Computed values

The removal of one surface atom as GeH4(g) on H-saturated Ge(110) (one H bonded to each top Ge atom) after 1.5 H per nm² has been adsorbed (1.36 nm² surface cell) was studied in RPBE//r2SCAN+rVV10 (remark: not checked against measurements; a rebuilt layer, which a real surface needn't reach; an upper bound), where its energy cost of removal at the easiest site found, with any ligands abstracted from the surface equals 0.93 eV.
Gd-doped polar orthorhombic HfO₂ (Pca2₁) with Gd on 6.25% of cation sites and charge-compensating vacancies on 1.56% of O sites ((111) film with εxx = εyy = -2% in the film plane, one Hf₃₀Gd₂O₆₃ SQS supercell, all polar units switched together via the tetragonal phase) was studied in r2SCAN+rVV10 (remark: this method missed its lab check; real films switch at far lower fields), where its Ec (intrinsic, max. path slope, forward) equals 8.2 MV/cm and its intrinsic coercive field from the maximum slope of the switching path, backward equals 9.8 MV/cm.
Within ωB97X-D3(BJ), the reactant complex of the gas-phase protolysis MoH2(EtCp)2 + HCl → MoH(EtCp)2Cl + H2 (singlet) is found to have a ΔS with respect to the free reactants at 298 K and 1 bar of -137.3 J/(mol K) and a Σq_Hirshfeld (atoms of reactant 1) of 0.09 e.
One HCl molecule in glassy GeS₂ (one amorphous cell, at the diffusion path's bottleneck, nearest atom 2.56 Å from its center in the gas-free matrix, minimum penetrant–matrix distance H–S 1.97 Å) was studied in r2SCAN on r2SCAN+rVV10 geometries (remark: not checked against measurements; a learned potential made the glass; for the intact gas, which may also react with the glass), where its activation energy of permeability (peak of the lowest-barrier path across the glass, gas-phase reference) equals 0.85 eV and its overall diffusion barrier along the optimal minimum-energy path (MEP) through the glass, referenced to the lowest-energy site equals 1.04 eV.